Cd2HgSe3 [Cc]
functional: r²SCAN
distance from mercury to the closest atom in its first coordination shell: 2.676 Å
longest Hg–X distance (X = first-shell neighbor): 2.680 Å

Mg2CdHgSe4 [Pm]
functional: r²SCAN
distance from mercury to the closest atom in its first coordination shell: 2.643 Å
longest Hg–X distance (X = first-shell neighbor): 3.187 Å

HgZnSeS [Cc]
functional: HSE
distance from mercury to the closest atom in its first coordination shell: 2.568 Å
longest Hg–X distance (X = first-shell neighbor): 2.659 Å

CdZn3Hg2S5Se [Cm]
functional: HSE
distance from mercury to the closest atom in its first coordination shell: 2.526 Å
longest Hg–X distance (X = first-shell neighbor): 2.625 Å

MgHgO2 [R-3m], at 16 GPa
functional: HSE
remark: doubtful: two programs disagree under PBEsol
distance from mercury to the closest atom in its first coordination shell: 1.950 Å
longest Hg–X distance (X = first-shell neighbor): 1.950 Å